First-principles data

| Crystal | Space group | Case | Method | Remark | Result |
|---|---|---|---|---|---|
| Na2Li2Ca8BiSb3O4 | Pmmm | (1 1 0) surface plane | r²SCAN+rVV10 | - | γ_surf 0.98 J/m² |
| CuAlOTe | P4/nmm | - | r²SCAN+rVV10 | the magnetic order is undecided | maximum local moment m_max 0.06 Bohr magnetons; μ0M 0.08 T; magnitude of the spin polarization at the Fermi level 36 % |